Computed values

Ga4 Hf1 Ti1 (I-4m2), neutral Ti vacancy (VTi), 24-atom simulation cell / r²SCAN+SOC / density of states within about 0.4 eV of the Fermi level 0.331 states/eV per atom
Al2 Cu1 Rh1 (P4/mmm) / rSCAN / density of states within about 0.4 eV of the Fermi level 0.313 states/eV per atom